Calculated properties

[hybrid DFT (HSE06)] SiO₂ on Si₀.₅Ge₀.₅(001) strained to the silicon lattice, Si dangling bond (backed by two Si and one Ge, a model of the Pb1 centre) near the interface, 1.0 Å into the Si0.5Ge0.5 from interface 1, total charge +1, reaction: Si-H + H on an anion → bare Si + H2 (remark: one path at one site in one model; this method missed its lab check): energy of the transition state relative to the neutral dangling bond alone, H2 in the gas and a hole at the valence edge of Si0.5Ge0.5 = 0.67 eV